Calculated properties

- Pt2 Se8 Sn1 Ta1 [Pm]: rVV10 density of states N(E) averaged over approximately E$_F$ ± 0.4 eV 0.299 states/eV per atom
- ordered CsRbTe$_{0.5}$S$_{0.5}$Se$_2$ [Cm]: r2SCAN+D3(BJ) computed band gap 1.21 eV
- Hf3AlCN [P-3m1], neutral Hf vacancy (next to 6 N), 48-atom cell: r²SCAN avg. 1NN radial relaxation around the defect (+ outward, − inward) 0.132 angstrom, maximum host-atom displacement Δr$_{max}$ 0.134 angstrom
- Mg2 O4 Sn1 Zn1 [Pm], Bi$_{Sn}$ center, 1/4 substitution: HSE06 computed widest gap in the density of states around E$_F$ 1.491 eV, computed energy of the lowest unoccupied state relative to the highest occupied state 0.000 eV